We ran HSE06 on interstitial W inside the layer in free-standing monolayer WSe2 (2H) under 2% biaxial compression and found that its stable defect charge q (E<sub>F</sub> = midgap) is 0.00 e, its most positive stable charge state is 1 e and its lowest thermodynamically stable charge state is 0.00 e.
We ran dielectric-dependent range-separated hybrid r2SCAN on H adatom on a freestanding 2H-MoS<sub>2</sub> monolayer and found that its stable defect charge q (E<sub>F</sub> = midgap) is 1 e, its most positive stable charge state is 1 e and its lowest thermodynamically stable charge state is -1 e.